{"formula": "Cd2ZnS3 (132)", "sg": "No. 44", "case": "S-terminated, with Cd2ZnS beneath", "xc": "r2SCAN", "avg. surface energy γ_s [J/m^2]": 0.48, "azimuthally averaged mean surface stress (tensile > 0) [N/m]": 0.1}
{"formula": "Ca2Rh2Ga3Sn (100)", "sg": "No. 8", "case": "Ca-terminated, with Sn beneath and, on the other side, Ca-terminated, with 2 Ga beneath", "xc": "r2SCAN", "avg. surface energy γ_s [J/m^2]": 0.81, "azimuthally averaged mean surface stress (tensile > 0) [N/m]": 0.5}
{"formula": "DyPt2Ge2", "sg": "P4/nmm", "case": "(001) surface, ending in Pt over 2 Ge and, on the other side, ending in Dy over Ge", "xc": "r2SCAN", "avg. surface energy γ_s [J/m^2]": 1.55, "azimuthally averaged mean surface stress (tensile > 0) [N/m]": 0.5}
{"formula": "Y2Pd2In (100)", "sg": "No. 127", "case": "In-terminated, with Pd beneath and, on the other side, Pd-terminated, with Y beneath", "xc": "r2SCAN", "avg. surface energy γ_s [J/m^2]": 1.32, "azimuthally averaged mean surface stress (tensile > 0) [N/m]": 0.6}
{"formula": "MoSi2-type Hf2Cu (101)", "sg": "No. 139", "case": "Hf-terminated, with Hf beneath and, on the other side, Cu-terminated, with Hf beneath", "xc": "r2SCAN", "avg. surface energy γ_s [J/m^2]": 2.22, "azimuthally averaged mean surface stress (tensile > 0) [N/m]": 1.8}
{"formula": "Mg2Ir5GeB2 (210)", "sg": "No. 127", "case": "Ir2B2-terminated, with Ir beneath and, on the other side, Mg-terminated, with Mg and Ir3Ge beneath", "xc": "r2SCAN", "avg. surface energy γ_s [J/m^2]": 2.18, "azimuthally averaged mean surface stress (tensile > 0) [N/m]": 2.0}
{"formula": "YbPb", "sg": "P4/mmm", "case": "(001) surface, ending in Yb over Pb and, on the other side, ending in Pb over Yb", "xc": "r2SCAN", "avg. surface energy γ_s [J/m^2]": 1.22, "azimuthally averaged mean surface stress (tensile > 0) [N/m]": -0.1}
{"formula": "DyFe4Al8 (110)", "sg": "No. 139", "case": "terminated by 2 Al, with 2 Al and 2 Fe beneath and, on the other side, DyFe2-terminated, with 2 Al beneath", "xc": "r2SCAN", "avg. surface energy γ_s [J/m^2]": 2.04, "azimuthally averaged mean surface stress (tensile > 0) [N/m]": 0.6}
{"formula": "CrNiAs2 (110)", "sg": "No. 58", "case": "As-terminated, with 2 Cr beneath and, on the other side, As-terminated, with 2 Ni beneath", "xc": "r2SCAN", "avg. surface energy γ_s [J/m^2]": 1.08, "azimuthally averaged mean surface stress (tensile > 0) [N/m]": 1.4}
{"formula": "Cu3Cr8SnS16 (0001)", "sg": "No. 160", "case": "terminated by a half layer of Cr, with Cu beneath and, on the other side, terminated by a half layer of Cr, with Sn beneath", "xc": "r2SCAN", "avg. surface energy γ_s [J/m^2]": 0.91, "azimuthally averaged mean surface stress (tensile > 0) [N/m]": 0.8}
{"formula": "MgCd2Te3 (010)", "sg": "No. 9", "case": "MgCdTe2-terminated, with MgCdTe2 beneath and, on the other side, Cd2Te2-terminated, with MgCdTe2 beneath", "xc": "r2SCAN+rVV10", "avg. surface energy γ_s [J/m^2]": 0.40, "azimuthally averaged mean surface stress (tensile > 0) [N/m]": 0.2}
{"formula": "NdOs4B4 (110)", "sg": "No. 86", "case": "Nd-terminated, with B, Os and B beneath and, on the other side, B-terminated, with Os beneath", "xc": "r2SCAN", "avg. surface energy γ_s [J/m^2]": 2.33, "azimuthally averaged mean surface stress (tensile > 0) [N/m]": -0.4}
{"formula": "WFeP8 (0001)", "sg": "No. 163", "case": "Fe-terminated, with P beneath and, on the other side, P-terminated, with 3 P beneath", "xc": "r2SCAN", "avg. surface energy γ_s [J/m^2]": 1.43, "azimuthally averaged mean surface stress (tensile > 0) [N/m]": 1.2}
{"formula": "YGe2", "sg": "Cmmm", "case": "(001) surface, ending in Y2Ge5 over Y2Ge3 and, on the other side, ending in Y2Ge3 over Y2Ge5", "xc": "r2SCAN", "avg. surface energy γ_s [J/m^2]": 1.00, "azimuthally averaged mean surface stress (tensile > 0) [N/m]": 1.4}
{"formula": "Sr6Mg23", "sg": "Fm-3m", "case": "(100) surface, ending in half a plane of Mg over 4 Mg and Sr and, on the other side, ending in half a plane of Mg over Sr4Mg3", "xc": "r2SCAN", "avg. surface energy γ_s [J/m^2]": 0.73, "azimuthally averaged mean surface stress (tensile > 0) [N/m]": 0.2}
{"formula": "Hf8C5N3", "sg": "R-3m", "case": "(0001) surface, ending in half a plane of Hf over 4 C and, on the other side, ending in half a plane of Hf over CN3", "xc": "r2SCAN", "avg. surface energy γ_s [J/m^2]": 3.86, "azimuthally averaged mean surface stress (tensile > 0) [N/m]": -0.2}
{"formula": "L12 ScAl3 (110)", "case": "ScAl-terminated, with 2 Al beneath and, on the other side, terminated by 2 Al, with ScAl beneath", "xc": "r2SCAN", "avg. surface energy γ_s [J/m^2]": 1.58, "azimuthally averaged mean surface stress (tensile > 0) [N/m]": 1.4}
{"formula": "SrAgZn", "sg": "Imm2", "case": "(101) surface, ending in half a plane of Ag over Sr and, on the other side, ending in half a plane of Ag over 2 Zn", "xc": "r2SCAN", "avg. surface energy γ_s [J/m^2]": 0.82, "azimuthally averaged mean surface stress (tensile > 0) [N/m]": 0.0}
{"formula": "perovskite CaSnO3 (010)", "case": "CaO-terminated, with O beneath and, on the other side, O-terminated, with Sn beneath", "xc": "r2SCAN", "avg. surface energy γ_s [J/m^2]": 1.39, "offset of occupied surface levels above the VB edge [eV]": 0.35, "depth of empty surface states below the conduction band minimum [eV]": 0.99, "azimuthally averaged mean surface stress (tensile > 0) [N/m]": 1.4}
{"formula": "L21 Ni2CuSn (111)", "case": "Cu-terminated, with Ni beneath and, on the other side, Ni-terminated, with Sn beneath", "xc": "r2SCAN", "avg. surface energy γ_s [J/m^2]": 1.67, "azimuthally averaged mean surface stress (tensile > 0) [N/m]": 0.3}
{"formula": "Mo2RhIr (001)", "sg": "No. 25", "case": "Ir-terminated, with Mo beneath and, on the other side, Rh-terminated, with Mo beneath", "xc": "r2SCAN", "avg. surface energy γ_s [J/m^2]": 2.48, "azimuthally averaged mean surface stress (tensile > 0) [N/m]": 3.1}
{"formula": "Zr2Ni2Sn", "sg": "P4/mbm", "case": "(110) surface, ending in 2 Sn over Zr and, on the other side, ending in Zr over Ni", "xc": "r2SCAN", "avg. surface energy γ_s [J/m^2]": 1.84, "azimuthally averaged mean surface stress (tensile > 0) [N/m]": 1.6}
{"formula": "CaLaCo2Ge4 (011)", "sg": "No. 38", "case": "La-terminated, with Ge beneath and, on the other side, Ca-terminated, with Ge beneath", "xc": "r2SCAN", "avg. surface energy γ_s [J/m^2]": 1.06, "azimuthally averaged mean surface stress (tensile > 0) [N/m]": 1.0}
{"formula": "NdMn2Si2 (101)", "sg": "No. 139", "case": "Nd-terminated, with Mn beneath and, on the other side, Mn-terminated, with Si beneath", "xc": "r2SCAN", "avg. surface energy γ_s [J/m^2]": 1.66, "azimuthally averaged mean surface stress (tensile > 0) [N/m]": 0.4}
{"formula": "Co4Ni3 (001)", "sg": "No. 71", "case": "terminated by a half layer of Co, with Ni, Co, Ni, Co and Co beneath and, on the other side, terminated by a half layer of Co, with Ni, Co and Co beneath", "xc": "r2SCAN", "avg. surface energy γ_s [J/m^2]": 2.66, "azimuthally averaged mean surface stress (tensile > 0) [N/m]": 2.1}
{"formula": "Pd2Te3 (0001)", "sg": "No. 164", "case": "Te-terminated, with Pd and Te beneath", "xc": "r2SCAN+rVV10", "avg. surface energy γ_s [J/m^2]": 0.40, "E_cleav [meV Å⁻²]": 49.4, "azimuthally averaged mean surface stress (tensile > 0) [N/m]": 0.8}
{"formula": "La4GeBiTe2", "sg": "P2/m", "case": "(10-1) surface, ending in La over BiTe and, on the other side, ending in La2GeTe over La", "xc": "r2SCAN+rVV10", "avg. surface energy γ_s [J/m^2]": 0.66, "azimuthally averaged mean surface stress (tensile > 0) [N/m]": 0.9}
{"formula": "Ti5TaC4 (001)", "sg": "No. 12", "case": "Ti-terminated, with C beneath and, on the other side, Ti-terminated, with Ti and C beneath", "xc": "r2SCAN", "avg. surface energy γ_s [J/m^2]": 2.45, "azimuthally averaged mean surface stress (tensile > 0) [N/m]": 0.2}
{"formula": "NdZn2", "sg": "Imma", "case": "(101) surface, ending in Nd over Nd and, on the other side, ending in 2 Zn over 2 Zn", "xc": "r2SCAN", "avg. surface energy γ_s [J/m^2]": 1.26, "azimuthally averaged mean surface stress (tensile > 0) [N/m]": 0.2}
{"formula": "Ta3S5 (100)", "sg": "No. 1", "case": "S-terminated, with TaS, S, S, Ta and TaS beneath and, on the other side, Ta-terminated, with S, S, TaS, S and TaS beneath", "xc": "r2SCAN", "avg. surface energy γ_s [J/m^2]": 0.98, "azimuthally averaged mean surface stress (tensile > 0) [N/m]": 0.9}
{"formula": "BaZnO2 (10-10)", "sg": "No. 152", "case": "ZnO-terminated, with ZnO beneath and, on the other side, Ba-terminated, with O beneath", "xc": "r2SCAN", "avg. surface energy γ_s [J/m^2]": 0.97, "offset of occupied surface levels above the VB edge [eV]": 0.19, "depth of empty surface states below the conduction band minimum [eV]": 0.35, "azimuthally averaged mean surface stress (tensile > 0) [N/m]": 0.4}
{"formula": "C10H8Br4CdN2 (11-2)", "sg": "No. 14", "case": "terminated by H (out of C5H4Br), with CH (out of C3NH2), CBr (out of CdC4H2Br2), C (out of C3NH2), C2H (out of C5H4Br), N, HBr (out of HBr2) and Cd beneath and, on the other side, terminated by Br (out of HBr2), with C3H3Br (out of C5H4Br), C2NH2 (out of C3NH2), CdC3H2Br (out of CdC4H2Br2), C2NH (out of C3NH2), C5H3Br (out of C5H4Br) and N beneath", "xc": "r2SCAN+rVV10", "avg. surface energy γ_s [J/m^2]": 0.20, "azimuthally averaged mean surface stress (tensile > 0) [N/m]": 0.1}